{"compound": "GaN", "system": "F-Mn pair (F_i–Mn_Ga), charge +1, spin 1, about Cs symmetry, nucleus: Ga with 4 N at 1.93 to 2.01 Å, 3.24 Å from the atom with the most spin, mean of 2 alike", "method": "PBEsol on HSE06 geometries", "remark": "may be spin-contaminated; the isotropic part lacks core polarization", "isotropic ⁶⁹Ga hyperfine coupling a [MHz]": 26.3, "axial ⁶⁹Ga hyperfine coupling b (A∥ = a + 2b) [MHz]": 2.47}